Calculated properties

The (10-14) surface of SrHfP2 (R-3m) was studied in r²SCAN, where its E_surf equals 0.63 J/m².
The (3 2 1) face of ReSi (P213) was studied in r²SCAN, where its E_surf equals 2.64 J/m².
The (011) surface of KLaTa2O7 (Amm2) was studied in r²SCAN, where its E_surf equals 0.82 J/m².
The (3 1 1) face of Fe7Ge (Fm-3m) was studied in r²SCAN, where its E_surf equals 2.22 J/m².
Within r2SCAN+rVV10, the (10-12) face of Sc3N2S (P-3m1) is found to have an E_surf of 1.25 J/m².
Within r²SCAN, the (2 1 3) face of YPd2B2C (I4/mmm) is found to have an E_surf of 1.55 J/m².
The (110) surface of Rb2Zn5As4 (Cmcm) was studied in r²SCAN, where its E_surf equals 0.47 J/m².
Within r²SCAN, the (0 0 1) face of Ba3GeO (Pnma) is found to have an E_surf of 0.51 J/m².
The (1 1 0) face of ZnGaAlO4 (Imma) was studied in r²SCAN, where its E_surf equals 1.50 J/m².
Within r²SCAN, the (2 0 -1) face of Cu2ZnGeTeS3 (Cm) (remark: may be polar) is found to have an E_surf of 0.46 J/m².
The (0 1 1) face of Er3Ni6Sn5 (Immm) (NSP calculation) was studied in r²SCAN, where its E_surf equals 1.16 J/m².
The (1 1 0) face of LiSrIn4 (Immm) was studied in r²SCAN, where its E_surf equals 0.62 J/m².
The (0 1 3) face of W2FeB2 (Immm) was studied in r²SCAN, where its E_surf equals 3.42 J/m².
The (0 1 0) face of La2TiO5 (Pnma) was studied in r2SCAN+U+rVV10, where its E_surf equals 1.03 J/m².
Within r²SCAN, the (1 1 2) face of TiNi6Ga (P4/mmm) is found to have an E_surf of 2.23 J/m².
The (10-10) face of BaCeN2 (P63/mmc) was studied in r²SCAN, where its E_surf equals 0.66 J/m².